| formula | space group | system | method | remark | result |
|---|---|---|---|---|---|
| Sc₂Ni₆Si | - | thin film exposing the (0001) face, with a thickness of about 11 Å, orientation given in the ordered crystal's own axes | rev-vdW-DF2 | - | electronic density of states near the Fermi level (within about 0.2 eV) 0.452 states/eV per atom |
| HfNiGe₂ | P4/nmm, no. 129 | (100)-oriented surface, t_film = 7.6 Å | DFT-PBEsol | - | electronic density of states near the Fermi level (within about 0.2 eV) 0.649 states/eV per atom |
| NaO₃ | Imm2, no. 44 | - | HISS | - | electronic density of states near the Fermi level (within about 0.2 eV) 0.224 states/eV per atom; avg. Fermi velocity v_F 3.340 10⁵ m/s |
| Mg₂RuIn | P6₃/mmc, no. 194 | (0001)-oriented surface, t_film = 4.2 Å | DFT-HSE06 | doubtful | electronic density of states near the Fermi level (within about 0.2 eV) 0.638 states/eV per atom |
| Sr₂Zn₆Ga₃ | P-62m, no. 189 | (10-10)-oriented surface, t_film = 20.0 Å | BEEF-vdW | - | electronic density of states near the Fermi level (within about 0.2 eV) 0.422 states/eV per atom |
| La₂Cu₂O₅ | Pbam, no. 55 | (100)-oriented surface, t_film = 10.8 Å | DFT-PBEsol | - | electronic density of states near the Fermi level (within about 0.2 eV) 0.387 states/eV per atom |
| ScV₂Ga₄ | I4/mmm, no. 139 | (101)-oriented surface, t_film = 12.0 Å | DFT-PBEsol | - | electronic density of states near the Fermi level (within about 0.2 eV) 0.835 states/eV per atom |
| Ti₅Ru₄Al | P4/mmm, no. 123 | (110)-oriented surface, t_film = 4.3 Å | DFT-r2SCAN | - | electronic density of states near the Fermi level (within about 0.2 eV) 0.726 states/eV per atom |
| CoNiZn₂ | Fm-3m, no. 225 | - | BEEF-vdW | - | electronic density of states near the Fermi level (within about 0.2 eV) 0.552 states/eV per atom; avg. Fermi velocity v_F 3.579 10⁵ m/s |
| W₃RuIr₂ | P4/mmm, no. 123 | - | DFT-PBEsol | - | electronic density of states near the Fermi level (within about 0.2 eV) 0.653 states/eV per atom; G_VRH 184.1 GPa; aggregate Young's modulus Y (VRH) 470.2 GPa; c11 683.4 GPa; c12 118.6 GPa; c13 248.9 GPa |
| Nb₈Au | I4/mmm, no. 139 | (110)-oriented surface, t_film = 6.8 Å | r2SCAN+SOC | - | electronic density of states near the Fermi level (within about 0.2 eV) 1.211 states/eV per atom |
| Ag4CuZn5 | P4/mmm | - | vdW-DF-C09 | - | electronic density of states near the Fermi level (within about 0.2 eV) 0.249 states/eV per atom |
| ZrCuSn | P6₃mc, no. 186 | (11-20)-oriented surface, t_film = 6.6 Å | HISS | - | electronic density of states near the Fermi level (within about 0.2 eV) 0.598 states/eV per atom |
| CaRhSiN | P4/nmm, no. 129 | - | DFT-HSE06 | - | electronic density of states near the Fermi level (within about 0.2 eV) 0.121 states/eV per atom |
| IrNiSe4 | C2/m | sheet, 2 layers | HSEsol | - | electronic density of states near the Fermi level (within about 0.2 eV) 0.424 states/eV per atom |
| LaYAgZn | F-43m, no. 216 | (110)-oriented surface, t_film = 15.5 Å | DFT-HSE06 | - | electronic density of states near the Fermi level (within about 0.2 eV) 0.678 states/eV per atom |
| Hf₂RuSi₂ | C2/m, no. 12 | (010)-oriented surface, t_film = 8.0 Å | HISS | - | electronic density of states near the Fermi level (within about 0.2 eV) 0.459 states/eV per atom |
| Sc₃Zr | P-6m2, no. 187 | (11-20)-oriented surface, t_film = 9.8 Å | TM | - | electronic density of states near the Fermi level (within about 0.2 eV) 1.754 states/eV per atom |
| CaMg3Zn | P21/m | - | DFT-HSE06 | - | electronic density of states near the Fermi level (within about 0.2 eV) 0.425 states/eV per atom |
| IrIn | C2/m, no. 12 | (010)-oriented surface, t_film = 6.7 Å | DFT-PBEsol | - | electronic density of states near the Fermi level (within about 0.2 eV) 0.779 states/eV per atom |
| LaScSe₂ | - | thin film exposing the (11-20) face, ~12 Å thick, indexed on the ordered crystal's axes, outermost La replaced by Lu | DFT-r2SCAN | - | electronic density of states near the Fermi level (within about 0.2 eV) 0.517 states/eV per atom |
| ReB2-type RuB₂ | P6₃/mmc, no. 194 | - | DFT-r2SCAN | - | electronic density of states near the Fermi level (within about 0.2 eV) 0.352 states/eV per atom |
| MgSc3Zn | - | (010) film, about 10 Å thick ({001} on the underlying tetragonal axes), with Y for the outermost Sc | DFT-r2SCAN | - | electronic density of states near the Fermi level (within about 0.2 eV) 0.879 states/eV per atom |
| Pd3Ni2 | C2/c | (010) surface, 13.1 Å film | DFT-r2SCAN | - | electronic density of states near the Fermi level (within about 0.2 eV) 0.802 states/eV per atom; spin polarization ratio near the Fermi energy -59.01 %; maximum atom-resolved spin moment 1.154 μ_B |